Computed values

MgBeB2O5 (P21/c)
functional: a learned potential, on a structure that the potential relaxed and DFT didn't
volume after relaxation with a machine-learning interatomic potential instead of DFT: 9.11 A^3/atom
MLIP formation energy (MLIP-relaxed structure, no DFT relaxation): -2.918 eV atom⁻¹
MLP-predicted formation energy with respect to competing phases for a structure relaxed by the MLP only, without DFT: 38 meV/atom

Na4Al3Ge3O12I sodalite
functional: r²SCAN
calculated direct band gap: 4.16 eV

ScAuSi (F-43m), element: Au
functional: PBEsol, harmonic
one-dimensional root mean square displacement of gold atoms at 298 K (PBEsol): 0.080 Å

LiGeBr3 (P1)
functional: r²SCAN
calculated energy band gap: 2.79 eV